{"compound": "monoclinic HfO₂", "system": "substitutional Ru impurity at the Hf site, 0 charge state, S = 1, near-C1 symmetry", "method": "HSE", "total hafnium spin population [electrons]": 0.02, "total oxygen spin population [electrons]": 0.39, "total ruthenium spin population [electrons]": 1.59}